Formula  Space group  Method  Result
MoP5O15  #11  r2SCAN+U+rVV10  mdh* 7.2 mₑ; effective valence band density of states (300 K) 4.8e+20 per cm³; valence-band separation Ev1 − Ev2 within the VBM spin channel 0.19 eV; absolute energy difference between the majority- and minority-spin VBMs 0.00 eV
CaOHAt  #12  DFT (r2SCAN)  mdh* 1.6 mₑ; effective valence band density of states (300 K) 5.3e+19 per cm³; energy offset between the first and second valence bands 0.31 eV
VS2Cl2  #12  r2SCAN+rVV10  mdh* 12 mₑ; effective valence band density of states (300 K) 1.1e+21 per cm³; valence-band separation Ev1 − Ev2 within the VBM spin channel 0.00 eV
CoNaBr3  #40  r2SCAN+U+rVV10  mdh* 6.3 mₑ; effective valence band density of states (300 K) 4e+20 per cm³; valence-band separation Ev1 − Ev2 within the VBM spin channel 0.00 eV
NbSe2Br2  #2  r2SCAN+rVV10  mdh* 3.7 mₑ; effective valence band density of states (300 K) 1.8e+20 per cm³; energy offset between the first and second valence bands 0.78 eV
CuAgBr2  #8  r2SCAN+rVV10  mdh* 3.1 mₑ; effective valence band density of states (300 K) 1.3e+20 per cm³; energy offset between the first and second valence bands 0.44 eV
Sn2CrF6  #2  r2SCAN+U+rVV10  mdh* 8.2 mₑ; effective valence band density of states (300 K) 5.9e+20 per cm³; valence-band separation Ev1 − Ev2 within the VBM spin channel 0.04 eV
C2H5ClN6PbS  P21/c  r2SCAN+rVV10  mdh* 4.5 mₑ; effective valence band density of states (300 K) 2.4e+20 per cm³; energy offset between the first and second valence bands 0.00 eV
YCuMnTe3  Cmcm  r2SCAN+rVV10  mdh* 1.6 mₑ; effective valence band density of states (300 K) 5.3e+19 per cm³; valence-band separation Ev1 − Ev2 within the VBM spin channel 0.01 eV
AgPb5Br12  C2/m  r2SCAN+rVV10  mdh* 7.2 mₑ; effective valence band density of states (300 K) 4.9e+20 per cm³; valence-band separation Ev1 − Ev2 within the VBM spin channel 0.00 eV
CsH4I3  #12  r2SCAN+rVV10  mdh* 2.0 mₑ; effective valence band density of states (300 K) 6.9e+19 per cm³; energy offset between the first and second valence bands 0.31 eV
Hf3Sn2S8  C2/m  DFT (r2SCAN)  mdh* 0.89 mₑ; effective valence band density of states (300 K) 2.1e+19 per cm³; energy offset between the first and second valence bands 0.90 eV